Compound; Symmetry; Case; Theory; Result
monazite-type anhydrous calcium sulfate; -; neutral O vacancy (V(O)) (site 3 of 4), 24-atom simulation cell; RS-DDH; "computed largest gap near EF 8.716 eV; computed E_LUMO − E_HOMO 8.716 eV"
La3Pt4Ga4; C2/m; Pd replacing Pt (Pd(Pt)) (6-fold site), 1/12 substitution; DFT-r2SCAN; N(E) within ~0.4 eV of EF 0.470 states/eV per atom